HSE06@PBE predicts that an isolated sheet of In₄SSe₂Te (remark: doubtful) has an IP of 6.01 eV.